gas-phase DEA reaction MoCl(CO)3 + e⁻ → Mo(CO)3 + Cl⁻ | CCSD(T)//ωB97X-D3(BJ) (remark: not checked against measurements) | thermochemical threshold energy at 0 K 0.07 eV
gas-phase abstraction Ir(EtCp)(chd) + CH3 → Ir(cyclo[C(CH2CH2)CHCHCHCH])(chd) + CH4, chd: 1,3-cyclohexadiene | r2SCAN-D4//ωB97X-D3(BJ) (remark: the same calculation in ωB97M-V missed its lab check on activation energies) | activation enthalpy at 298 K (from separated reactants, doublet path) 43.4 kJ/mol
reaction W(C6H6)* → W(cyclo[CCHCHCHCHCH])* + H* on Si-terminated tetragonal WSi2(112) | optB88-vdW//rev-vdW-DF2 (remark: the same calculation in rev-vdW-DF2 missed its lab check) | activation barrier from the adsorbed reactant 1.80 eV
La2Si2O7 in non-crystalline form, reaction Si-O + H2O → Si-OH + H-O of one molecule with one Si-O bond, one scissile bond (1.61 Å, chosen for a low TS), attacked Si center bound to 4 O, leaving-group O to 1 Si and 2 La at 115° and 144° to the scissile bond | transition-state theory on r2SCAN+rVV10 (remark: not checked against measurements; a learned potential made the glass; other bonds change too; the search is unsure in glasses with a metal; the highest of 2 saddles; includes the molecule's move from another atom, where it may react more easily; the attacked bond doesn't fully break; no tunnelling or back reaction) | log10 of the rate constant in s⁻¹ (once the molecule is beside the bond, 400 °C) 9.6 | log10 of the rate constant in s⁻¹ (once the molecule is beside the bond, 900 °C) 11.2